{"compound": "magnesium oxide (MgO)", "system": "As_Mg center, neutral, 1 unpaired electron, 1e20 defects/cm³", "method": "HSE06 (partly with r²SCAN force constants) + T-matrix and Boltzmann transport", "remark": "the same calculation in r2SCAN missed its lab check; leaves out scattering by the defect's spin or reorientation", "lattice thermal conductivity at 300 K (free paths limited by boundaries to 20 nm) [W/(m K)]": 16.0, "lattice thermal conductivity at 300 K (free paths limited by boundaries to 100 nm) [W/(m K)]": 23.6, "lattice thermal conductivity at 300 K (free paths limited by boundaries to 1000 nm) [W/(m K)]": 30.2}
{"compound": "amorphous In-Ga-Zn oxide (In:Ga:Zn = 2:1:2)", "system": "O atom (bonded to 2 In, 1 Ga and 1 Zn; to 3 In and 1 Ga without the defect; 3.30 Å from the defect) at an O vacancy with one H 3.2 Å away (charge -1; as H on metal; the missing O was bonded to 1 In, 1 Ga and 2 Zn; the metals nearest to the vacant site are Ga at 1.5 Å, In at 1.9 Å, Zn at 2.2 Å, In at 3.0 Å and In at 3.6 Å)", "method": "r²SCAN", "remark": "not checked against measurements; a learned potential made the glass; metals trap two of the electrons, and in HSE06 such forms are almost never as stable as charge +1; without the cell's charged background, about 0.2 eV higher per unit of positive charge; with the core hole its sign may differ", "initial-state O 1s binding-energy shift (relative to its element's mean in the defect-free film) [eV]": -0.28, "initial-state O 1s binding-energy shift (relative to the same atom without the defect) [eV]": -0.14}
{"compound": "β-ZrF4(100) with one added ZrF4 unit", "system": "ligand transfer F* + SiCl4 → Cl* + SiFCl3, which hands Cl to the added Zr atom (originally bonded to 6 F; already with 1 Cl in place of as many F), 1.54 nm² cell", "method": "r²SCAN+rVV10", "zero-point correction to the activation barrier (from the adsorbed state) [eV]": 0.00, "zero-point correction to the transition-state energy (relative to the separated reactants) [eV]": 0.03, "zero-point correction to the adsorption energy before reaction [eV]": 0.02, "zero-point correction to the reaction energy (from the separated reactants to the separated products) [eV]": 0.02}
{"compound": "conversion of [TaO(OH)4(H2O)]⁻ by C3H6O3 into [Ta(C3H4O3)(OH)4]⁻ plus 2 H2O in aqueous solution", "system": "ligand, in any protonation state: L-lactate", "method": "PBE0-D3(BJ)/SMD//B3LYP-D4 with no outer waters", "remark": "not checked against measurements, and ωB97M-V/SMD's mean absolute error on binding constants is 9.3 log units", "log10 of the equilibrium constant at 25 °C": 12.3}
{"compound": "amorphous In-Ga-O with In:Ga = 1:5", "system": "O atom (bonded to 2 In and 1 Ga; 2.57 Å from the defect) at interstitial H (charge -1; as H on metal; nearest metals Ga at 1.6 Å, In at 2.3 Å, Ga at 3.0 Å, In at 3.1 Å and Ga at 3.2 Å)", "method": "LAK on r²SCAN geometries", "remark": "such values missed their lab check; a learned potential made the glass; usually not the lowest form at this charge", "quadrupole coupling C_Q of ¹⁷O [MHz]": 5.50}
{"compound": "Co/Si-terminated CoSi2(110) with adsorbed CHCHCCC", "method": "optB88-vdW//rev-vdW-DF2", "remark": "the same calculation in rev-vdW-DF2 missed its lab check", "formation energy (against CH4(g) and H2(g)) [eV]": 6.26}
{"compound": "single Cl atom adsorbed on the Se side of free-standing 2H Janus MoSSe monolayer", "method": "r²SCAN+rVV10", "remark": "such values missed their lab check", "transition level above valence band (+1/0) [eV]": -0.13, "transition level below conduction band (+1/0) [eV]": 1.80, "transition level relative to the vacuum level (+1/0) [eV]": -6.01, "transition level above valence band (0/-1) [eV]": 0.69, "transition level below conduction band (0/-1) [eV]": 0.98, "transition level relative to the vacuum level (0/-1) [eV]": -5.19}
{"compound": "AA-stacked parallel bilayer of GaSe (AbbA AbbA)", "system": "under a vertical pressure of 8 GPa, sites lettered from the bottom, anions in capitals", "method": "HSE06-D3(BJ) on r²SCAN+rVV10 geometries", "remark": "not checked against measurements; sensitive to the layer spacing, which this method didn't relax", "energy (enthalpy) relative to AbbA BccB stacking [meV per unit cell]": 500.84}
{"compound": "amorphous In-Zn-O with In:Zn = 1:5", "system": "O atom (neighbours Zn at 1.93 Å (which has 4 O), Zn at 1.97 Å (4 O), Zn at 1.98 Å (4 O), Zn at 2.04 Å (4 O)), defect-free, quenched sample 3, 1 eV broadening, energy scale calibrated to ZnO's measured peak", "method": "r²SCAN with half a core hole", "remark": "not checked against measurements; a learned potential made the glass", "peak cross-section of the O K-edge absorption (the only peak) [Mb]": 1.15}
{"compound": "near-interface V_O, a-Al2O3 on bixbyite In2O3(001)", "system": "0.0 Å into the amorphous Al2O3 from interface 2", "method": "HSE06", "remark": "one site in one model; shallow levels aren't counted; includes a wider rearrangement of the stack; a lower structure may be missing", "stable charge across the gap of bixbyite In2O3 [e]": 2}
{"compound": "rutile GeO2", "space_group": "P42/mnm", "system": "Ir on Ge's site, net spin 2 μB at charge +1 and 1 μB at charge 0", "method": "HSE06", "mass-weighted displacement ΔQ between the charge states (+1/0) [amu^½ Å]": 0.85, "largest displacement of an atom between the charge states (+1/0) [Å]": 0.04}
{"compound": "hydroxylated α-cristobalite SiO2(101) (single silanols, 4.9 OH/nm²)", "system": "band of the antisymmetric C-H stretch of CH3 bonded to N (the highest in wavenumber of 3 such; 3 modes per cell) at the reacting site after the step Hf-O-H* + SiH(NMe2)3 → Hf-O-SiH(NMe2)2* + HNMe2 (earlier: HfCl4 binds at O-H and loses Cl as HCl, then H2O replaces the grafted group's Cl with OH, releasing HCl (three times)), 1.6 nm² cell", "method": "r²SCAN+rVV10", "remark": "the product may have lower forms", "mean length of the stretching bonds [Å]": 1.091, "Cartesian force constant between the bond's two atoms (along the bond) [eV/Å²]": 30.4}
{"compound": "h-boron nitride", "system": "V_B–Be_B complex, at the measured lattice, charge -1, spin 1/2, about C1 symmetry, nucleus: B with 3 N at 1.42 to 1.50 Å, 4.08 Å from the atom with the most spin", "method": "HSE06", "remark": "in a test radical the isotropic part was over 25% off the all-electron value", "principal ¹¹B hyperfine value (smallest in size) [MHz]": 7.56, "principal ¹¹B hyperfine value (middle in size) [MHz]": 7.71, "principal ¹¹B hyperfine value (largest in size) [MHz]": 11.9, "core-polarization part of the isotropic ¹¹B hyperfine coupling [MHz]": -0.74}
{"compound": "Ru(0001) with a (2×2) O adlayer at quarter-monolayer coverage in hcp hollows", "system": "gain peak (mostly the antisymmetric C-H stretch of CH3 bonded to Pt; the higher in wavenumber of 2 such) in the infrared difference spectrum (after less before, reacting groups only, field normal to the surface, 20 cm-1 line width) of the step Pt(MeCp)Me3 → C9H15Pt* + H* (Pt(MeCp)Me3 dissociates at a C-H bond of the ring's methyl), 1.0 nm² cell", "method": "r²SCAN+rVV10", "remark": "such values missed their lab check in r2SCAN+rVV10; the product may have lower forms", "harmonic wavenumber [cm-1]": 3121}
{"compound": "the reaction RhO(acac)* → Rh(acac)* + O* on Rh(100)", "system": "acac: acetylacetonate", "method": "optB88-vdW//rev-vdW-DF2", "remark": "this method puts whole depositions too far uphill", "reaction energy (each species adsorbed separately) [eV]": 0.14}
{"compound": "amorphous In-Ga-O with In:Ga = 1:2", "system": "O atom (neighbours Ga at 2.02 Å (which has 5 O), In at 2.07 Å (5 O), In at 2.11 Å (5 O), Ga at 2.20 Å (5 O); 2.73 Å from the defect) at an O vacancy (charge 0; the missing O was bonded to 2 In and 2 Ga; nearest metals Ga at 1.5 Å, In at 1.9 Å, In at 2.3 Å, Ga at 2.5 Å and Ga at 3.4 Å)", "method": "LAK with a full core hole on r²SCAN geometries", "remark": "such values missed their lab check; a learned potential made the glass", "shift of the onset of the O K-edge absorption (relative to the same atom without the defect) [eV]": -0.23, "shift of the centroid of the O K-edge absorption (relative to the same atom without the defect) [eV]": -0.07}
{"compound": "near-interface O interstitial in the o-Hf0.5Zr0.5O2(100)/a-Al2O3 stack", "system": "0.6 Å into the orthorhombic Hf0.5Zr0.5O2 from interface 1, bonded to 1 Al + 1 Hf + 1 O + 1 Zr at charge +2, bonded to 1 Al + 1 Hf + 1 Zr at charge -2", "method": "HSE06", "remark": "one site in one model", "net spin moment (charge state +1) [μB]": 1, "length of the O atom's shortest bond, to O (charge state +1) [Å]": 1.311, "intrinsic atomic orbital (IAO) charge of the O atom (charge state +1) [e]": -0.24, "largest Hirshfeld spin of one atom, on O (charge state +1) [μB]": 0.55}
{"compound": "Al(100) slab, initially bare, with N surface coverage of 6.3 atoms per square nanometre", "system": "removal of one surface atom as Al(g), 1.27 nm² cell", "method": "rev-vdW-DF2//r²SCAN+rVV10", "remark": "not checked against measurements; a rebuilt layer, which a real surface needn't reach; an upper bound", "removal energy (at the easiest site found, with any ligands taken from the surface) [eV]": 3.53}
{"compound": "N dangling bond bonded to two Si and one Al, close to the interface of Si3N4 on polar Al0.25Ga0.75N faces", "system": "1.2 Å into the amorphous Si3N4 from interface 1, the metal face, (0001), of Al0.25Ga0.75N against Si3N4, total charge 0, reaction: N-H → bare N + H on a nearby anion", "method": "HISS + transition-state theory with a kT/h prefactor", "remark": "one path at one site in one model; not checked against measurements", "log10 of the zero-point-corrected forward rate per second (at 125 °C)": 1.8, "log10 of the zero-point-corrected forward rate per second (at 400 °C)": 6.6, "log10 of the zero-point-corrected reverse rate per second (at 125 °C)": 2.0, "log10 of the zero-point-corrected reverse rate per second (at 400 °C)": 6.7}
{"compound": "Sr5Ti4O13 in the Ruddlesden-Popper structure with 1 substitutional Ba on the Sr sublattice per 2-formula-unit cell", "system": "stress-free, space group C2, the ideal Ruddlesden-Popper cell's axes a ≤ b", "method": "LDA", "remark": "not checked against measurements; functionals disagree on whether it's polar; includes local shifts around the defects", "mean polar displacement of Ti along a [Å]": 0.000, "mean polar displacement of Ti along b [Å]": 0.000, "mean polar displacement of Ti along c [Å]": 0.001, "ionic polarization from formal charges [μC/cm²]": 0.4}
{"compound": "bare (0001) surface of β-Si3N4", "system": "band of the antisymmetric C-H stretch of CH3 bonded to Si (the higher in wavenumber of 2 such; 2 modes per cell) at the reacting site after the step SiMe3(NMe2) → SiMe3* + NMe2*, 1.5 nm² cell", "method": "PBEsol", "remark": "not checked against measurements; the product may have lower forms; rough, from few k-points", "infrared intensity (per cell, summed over both in-plane directions) [km/mol]": 17}
{"compound": "interstitial O near the interface of HfO2 on Si(001)", "system": "0.9 Å into the amorphous HfO2 from interface 2, the lower (001) face of Si against HfO2, bonded to 1 Hf + 1 Si at charge 0, bonded to 1 Hf + 1 Si at charge -2", "method": "r²SCAN", "remark": "one site in one model; one charge is only metastable; the glass itself may hold the carrier; the defect moves or rebonds away from this site; the same calculation in HSE06 missed its lab check", "transition level above valence band of Si (0/-2) [eV]": 1.46}
{"compound": "AlN(0001) with 3/4 ML of F (1 ML = one per top-layer Al atom)", "system": "surface Al atom (bonded to 3 N; 2.0 Å below the adsorbate-free surface's top heavy atom) beside intact adsorbed MoO2Cl2, coverage 1.00 per nm²", "method": "HSE06 ΔSCF on r²SCAN+rVV10 geometries", "remark": "its lab check passed, but had no case like this; the slab has an unscreened polarization field; the slab's own field lowers the top's lines by roughly 0.55 eV against the substrate's; its calibration, in a metal, may not carry over; a bond of the surface opens", "core-level Al 2p3/2 binding energy (from the vacuum level of the adsorbate-free surface, calibrated to one measured line) [eV]": 80.83}
{"compound": "amorphous In-Zn-O with In:Zn = 5:1", "system": "In atom (with a share of the trapped electrons; neighbours O at 2.18, 2.25, 2.28, 2.30 and 2.41 Å; nearest metal In at 3.14 Å; 1.65 Å from the defect) at an O vacancy (charge 0; the missing O was bonded to 3 In; nearest metals In at 1.7 Å, In at 1.8 Å, In at 2.1 Å, In at 3.5 Å and In at 3.8 Å)", "method": "HSE06 ΔSCF on r²SCAN geometries", "remark": "not checked against measurements; a learned potential made the glass; it may ionize in a larger cell", "core-level In 3d binding-energy shift (relative to its element's mean in the defect-free film) [eV]": -0.07}
{"compound": "V_Si + 3 H near the Si3N4/Si(001) interface", "system": "3.8 Å into the Si from interface 1", "method": "r²SCAN", "remark": "one site in one model; the defect moves or rebonds away from this site; includes a wider rearrangement of the stack; the carrier is trapped on other atoms nearby; not checked against measurements", "binding energy (positive if bound) relative to 3 separate atoms of interstitial H 8.5 Å into the Si (Fermi level at the VBM of Si) [eV]": 4.93}
{"compound": "otherwise H-covered Ge(001) with a (2×1) reconstruction", "system": "reaction AlCl3(g) → AlCl2* + Cl* (dissociative adsorption) at the two atoms of one dimer (bare Ge and bare Ge), 2.56 nm² cell", "method": "HSE06-D3(BJ)//r²SCAN+rVV10", "remark": "not checked against measurements", "adsorption energy before reaction (negative if bound) [eV]": -2.02, "reaction energy (from the separated reactants to the product) [eV]": -1.60}
{"compound": "PtF6 on the Si-terminated PtSi(011) surface (axes b < a < c) with a precoverage of 5.7 Cl per nm²", "system": "1.58 nm² cell", "method": "RPBE//rev-vdW-DF2", "remark": "the same calculation in rev-vdW-DF2 missed its lab check on clean surfaces; the surface itself rearranges; the layer rearranges into a higher form than its reference, and a lower one may exist; an adsorbed state may be short-lived; it may split as it lands", "change in adsorption energy from the clean surface (positive if weaker) [eV]": 2.78}
{"compound": "LaF3(0001)", "system": "ligand transfer F* + TiBr4 → Br* + TiFBr3, which hands Br to a top La atom (originally bonded to 9 F), 1.33 nm² cell", "method": "HSE06-D3(BJ)//r²SCAN+rVV10", "remark": "not checked against measurements; other bonds change too", "reaction energy (from the separated reactants to the separated products) [eV]": -0.45, "reaction energy (from the separated reactants to the adsorbed products, before desorption) [eV]": -1.94, "desorption energy of the gaseous product [eV]": 1.48}
{"compound": "aqueous Si(SiH3)3-H + HF2⁻ reaction (Si-H cleavage, Si cluster model)", "system": "no further explicit waters, etchant at 1 mol/L, associative path", "method": "ωB97M-V/C-PCM//B3LYP-D4", "remark": "this method missed its lab check; with so few waters the barrier may be far off", "Gibbs energy barrier at 25 °C (largest rise from the reactants or any minimum reached first) [kJ/mol]": 76.4, "log10 of the Eyring rate per bond in s⁻¹ (25 °C, 1 mol/L of etchant)": -0.6}
{"compound": "am-Ga2O3", "system": "O atom (bonded to 3 Ga; 2.39 Å from the defect) at an O vacancy (charge +2; the missing O was bonded to 3 Ga; nearest metals Ga at 1.9 Å, Ga at 2.2 Å, Ga at 2.9 Å, Ga at 3.0 Å and Ga at 3.2 Å)", "method": "r²SCAN", "remark": "such values missed their lab check; a learned potential made the glass; includes a lasting rearrangement of the glass", "quadrupole coupling C_Q of ¹⁷O [MHz]": 6.76, "field-gradient asymmetry η": 0.45}
{"compound": "interstitial O in amorphous In-Zn-O with an In/Zn atomic ratio of 2/1", "system": "Fermi level at the conduction band minimum, against ½O2", "method": "DD-PBE0", "remark": "a learned potential made the glass; not checked against measurements, and a related check on crystals missed", "standard deviation over sites of the formation energy (charge -2) [eV]": 0.28}
{"compound": "ditantalum nitride (Ta2N)", "space_group": "P-31m, trigonal", "system": "vacancy-assisted zinc migration, on Ta's site, paired with a vacancy of Ta", "method": "PBEsol on r²SCAN geometries", "remark": "the same calculation in r2SCAN missed its lab check", "activation energy of diffusion at a fixed vacancy concentration [eV]": 3.42}